First-principles data

We ran LDA on In2NbO8V [P2] and found that its me* is 2.12 m_e.

When La2O6SnSr [R-3] is calculated with LDA, the me* is 0.50 m_e.

When BrISn [Pnma] (ε_biax = +1.5% in the (001) plane) is calculated with LAK, the me* is 0.47 m_e.

When SnTeS4 [P2/m] is calculated with N12, the me* is 0.51 m_e.

We ran PBEsol on KYHfTiO6 [F-43m] and found that its me* is 0.50 m_e.

We ran SOGGA11 on MoSe2 [P-6m2] (at 2 gigapascals) and found that its me* is 0.58 m_e. Measurements on MoSe2 (P63/mmc) find an electron mass of 0.8 m_e (monolayer).

When tetragonal LaO4V is calculated with EV93, the me* is 1.34 m_e.

When C16H8N2 [P-1] (at 3 GPa) is calculated with rVV10, the me* is 1.57 m_e.

When C3Si2 [C2/m] (uniaxial strain ε = -1% along [100]) is calculated with TASK, the me* is 0.54 m_e.

When CuPS3 [P42/mnm] is calculated with HLE16 (remark: doubtful), the me* is 3.99 m_e.

We ran vdW-DF-C09 on ordered Sn0.5Ge0.5O2 [Cmmm] (ε_biax = +1.2% in the (100) plane) and found that its me* is 0.16 m_e.

We ran r²SCAN on F11O5Sb7 [C2] and found that its me* is 1.26 m_e.